Calculations on a Cu substitutional on Cd in ordered Cd0.25Zn0.75O (space group Pmn21) (1 out of 4) with GGA-PBEsol yield a substitution energy E_sub of 1.83 eV.

Calculations on the (0001) surface plane of IrCu2 (space group P-3m1) (12.6 Å thin film) with GGA-PBEsol yield a surface energy γ of 2.02 J m-2.

Calculations on a neutral Ba vacancy defect in barium triselenide (space group Pc) (supercell of 32 atoms, under selenium-rich conditions) with HSE (remark: doubtful: it includes the strain energy of another functional's geometry) yield a formation enthalpy of 1.94 eV.

With AM05, we obtain for the (10-10) surface of Hf2Co3Al (space group P63/mmc) (13.0 Å film) a N(E) within ~0.2 eV of E_F of 0.952 states/eV per atom.

With BEEF-vdW, we obtain for Ti2Ta2Co (space group I4/mmm) a spin polarization around the Fermi energy of -0.74 % and a largest atomic spin magnetic moment of 0.625 μB.

Calculations on the (11-20) surface plane of ordered LiBa0.5Sr0.5Sb (space group P-3m1) (4.8 Å thin film) with HSE yield a calculated min. direct gap of 1.270 eV.

Calculations on a Ni substitutional on Pt (site 4 of 4) in V2Pt9Au (space group P4/mmm) (1 out of 18) with r²SCAN (remark: doubtful) yield a N(E) within ~0.4 eV of E_F of 0.877 states/eV per atom, a spin polarization around the Fermi energy of 37.62 %, a total magnetic moment per cell of 2.85 μB and a largest atomic spin magnetic moment of 1.409 μB.

Calculations on a two-dimensional crystal of Bi3InSb2Te9 with SCAN+rVV10 (remark: doubtful) yield a conduction band minimum below the vacuum level of 4.57 eV.

With MS-PBEl, we obtain for an Al substitutional on Pt in PtTe (space group R-3m) (1 out of 14) a N(E) within ~0.4 eV of E_F of 0.464 states/eV per atom.

With OFR2, we obtain for Cd substituting for Si in C40 CrSi2 (space group P6222) (1 in 18) a total magnetic moment per cell of 1.918 μB and a largest atomic spin magnetic moment of 0.647 μB.

Calculations on a neutral Ga vacancy defect (site 1 of 3) in Ba2AgGa4Ge3 (space group P-4m2) (30-atom supercell, elemental reference states) with GGA-PBEsol yield a formation enthalpy of 0.27 eV.

With GGA-PBEsol, we obtain for a S substitutional on O in barium tungsten oxide (space group C2/c) (1 out of 16) a substitution energy E_sub of 3.09 eV.